Calculated properties

| Formula | Case | Method | Result |
|---|---|---|---|
| Si(110):H with one Si–H bond per top-layer atom | reaction BuSH → SBu* + H* (by S-H scission, opening one of the surface's Si-Si bonds; BuSH = butanethiol), surface cell area 1.25 nm² | r2SCAN+rVV10 | r(H–Si) for the bond formed, product structure 1.49 Å; r(S–Si) for the bond formed, product structure 2.14 Å |
| Cl-covered Si(001)-2×1, with one C atom just under the site | reaction SiH4(g) + Cl* → H* + SiH3Cl(g) (exchange with a surface group; the two bonds swap partners) at a surface Si atom, 2.36 nm² cell | r2SCAN+rVV10 | d_H-Si (new bond, final state) 1.48 Å |